{"compound": "Rb6Ag3Cr3Se2Cl16", "space_group": "#1", "system": "large pair separation", "method": "PBEsol+DMFT", "largest long-lived d-shell local moment in the paramagnetic state [μ_B]": 3.131, "maximum instantaneous local moment of a d shell [μ_B]": 3.290}
{"compound": "CaTi2Ga4", "space_group": "#139", "method": "DFT-LDA", "ΔHf [eV atom⁻¹]": -0.52}
{"compound": "Y4AgAl3(110) slab", "space_group": "#123", "system": "film thickness 12.6 Å", "method": "DFT (PBEsol)", "specific surface energy [J m-2]": 1.22}
{"compound": "NbTeBr3", "space_group": "#13", "system": "neutral antisite niobium on the tellurium sublattice, 40-atom simulation cell", "method": "HISS", "remark": "doubtful", "calculated widest DOS gap near the Fermi level EF [eV]": 1.566, "calculated gap between the highest occupied and lowest unoccupied levels [eV]": 1.566}
{"compound": "NiCl2", "space_group": "#186", "system": "two-dimensional structure, layer count 1", "method": "MS2", "remark": "doubtful", "CBM effective mass [m₀]": 1.45}
{"compound": "CrCo5", "space_group": "#6", "method": "DFT (PBEsol)", "remark": "doubtful: it relaxed to a cell whose proportions differ from the given one's by over 8%", "D(E) averaged from about 0.4 eV below to about 0.4 eV above EF [states/eV per atom]": 1.220, "spin polarization near the Fermi level [%]": -8.35, "highest spin magnetic moment among all atomic sites [μ_B]": 1.390}
{"compound": "Sc2Co2Zn", "system": "(100) film, about 10 Å thick (on the ordered crystal's own axes), with Ni for the outermost Co", "method": "HSE06 hybrid DFT", "calculated band gap [eV]": 0.00}
{"compound": "InGaZnO4", "space_group": "#160", "system": "rhenium-for-gallium substitution, 1 in every 4 substituted", "method": "DFT (PBEsol)", "remark": "doubtful: differences from other cells or methods may come from unequal k-meshes, smearings or other settings", "highest spin magnetic moment among all atomic sites [μ_B]": 1.834}
{"compound": "HfZrPdS6", "space_group": "#1", "method": "DFT (PBEsol)", "hole effective mass mh* harmonically averaged over directions [m₀]": 1.361, "mixing energy relative to Zr2PdS6 and Hf2PdS6 in the P-1 structure [meV per atom]": 0.265}
{"compound": "MgAuIn", "space_group": "F-43m", "system": "Sn substituting for In, 1 in 16", "method": "r²SCAN+D3(BJ)", "remark": "doubtful", "substitution energy [eV]": -0.15}
{"compound": "SnI2O6F2", "system": "two-dimensional structure", "method": "r2SCAN meta-GGA", "valence band maximum below the vacuum level [eV]": 7.67}
{"compound": "Al", "space_group": "I4/mmm", "system": "(110) surface, 4.0 Å film", "method": "r2SCAN meta-GGA", "remark": "doubtful", "D(E) averaged from about 0.2 eV below to about 0.2 eV above EF [states/eV per atom]": 0.516}
{"compound": "Ga5N2PAs2", "space_group": "R3m", "system": "(11-20) surface, 3.6 Å film", "method": "HSEsol", "calculated band gap [eV]": 2.78}
{"compound": "ScRuCoP2(100) slab", "space_group": "#119", "system": "film thickness 3.8 Å", "method": "MACE-MPA-0 (machine-learned potential)", "specific surface energy [J m-2]": 1.62}
{"compound": "Pd3Cu3Au2", "space_group": "#65", "method": "EAM (force field)", "bulk modulus B0 [GPa]": 153}
{"compound": "RhGeTe", "space_group": "Pbca", "method": "HISS", "calculated band gap [eV]": 0.88}
{"compound": "Ti5TaCo6(010) slab", "space_group": "#65", "system": "film thickness 6.3 Å", "method": "r2SCAN meta-GGA", "remark": "doubtful", "specific surface energy [J m-2]": 2.31}
{"compound": "Mn2Fe5Ni7", "space_group": "P4/mmm", "system": "Ag substituting for Ni (site 2 of 4), 14.3% Ag", "method": "r2SCAN meta-GGA", "remark": "doubtful", "cell spin magnetic moment [μ_B]": 25.08}
{"compound": "TiAu2(101) slab", "space_group": "#139", "system": "film thickness 12.7 Å", "method": "vdW-DF2", "calculated band gap [eV]": 0.00}
{"compound": "Pt5NiGe3", "space_group": "#8", "system": "neutral antisite germanium on the platinum sublattice (site 3 of 3), 27-atom simulation cell", "method": "r2SCAN meta-GGA", "average outward displacement of the defect's nearest neighbors [angstrom]": 0.379}
{"compound": "ordered Ta0.5Nb2.5S4", "space_group": "#6", "method": "r2SCAN meta-GGA", "ΔHf [eV atom⁻¹]": -1.29}
{"compound": "V3Al2C", "space_group": "P4132", "system": "Cd substituting for Al, 1 in 8", "method": "HSE06 hybrid DFT", "remark": "doubtful: it includes the strain energy of another functional's geometry", "substitution energy [eV]": 1.52}
{"compound": "ZrRuFeSn", "space_group": "F-43m", "system": "neutral Sn vacancy, 32-atom cell", "method": "MS0", "remark": "doubtful", "cell spin magnetic moment [μ_B]": 4, "highest spin magnetic moment among all atomic sites [μ_B]": 1.904}
{"compound": "ZnCd3As4O14", "space_group": "#1", "method": "r2SCAN meta-GGA", "ΔHf [eV atom⁻¹]": -1.45}